First-principles data

Within r2SCAN with HSE06's shift, amorphous indium tin silicon oxide (In0.79Sn0.15Si0.06O1.605) (remark: a learned potential made the glass) is found to have a n(633 nm) of 2.082.

Within r2SCAN with HSE06's shift, amorphous aluminum silicon lanthanum oxide (Si/(Al+Si+La) = 0.31, La/(Al+Si+La) = 0.26) (remark: a learned potential made the glass) is found to have a n(633 nm) of 1.738.

amorphous zinc tin gallium oxide (Sn/(Zn+Sn+Ga) = 0.29, Ga/(Zn+Sn+Ga) = 0.19) was studied in r2SCAN with HSE06's shift (remark: a learned potential made the glass), where its n(633 nm) equals 2.028.

Within r2SCAN with HSE06's shift, a-IGO (In:Ga = 59:41) (remark: a learned potential made the glass) is found to have a n(633 nm) of 2.047.